{"compound": "ordered In0.5Al0.5N", "space_group": "P3m1, no. 156", "system": "+1% biaxial strain parallel to (0001), zero out-of-plane strain", "experimental value": "In0.5Al0.5N (alloy, wurtzite, P63mc): optical gap 2.56 eV (film, sputtered on sapphire, degenerate n-type 10^20-10^21 cm-3, Burstein-Moss shifted)", "method": "PBE", "calculated minimum direct band gap [eV]": 0.982}
{"compound": "InB7N8", "space_group": "Cm", "method": "HSE06@PBE", "remark": "doubtful: the step to a band edge, which was taken from another method's bands, may not hold here", "calculated minimum direct band gap [eV]": 0.403}
{"compound": "CdTa2O6", "space_group": "C2/m, no. 12", "method": "PBEsol", "calculated minimum direct band gap [eV]": 3.746}
{"compound": "Li8SiGeO8", "space_group": "Amm2, no. 38", "system": "uniaxial strain ∥ [010]: +1%, transverse dimensions constant", "method": "HSE06", "calculated minimum direct band gap [eV]": 6.238}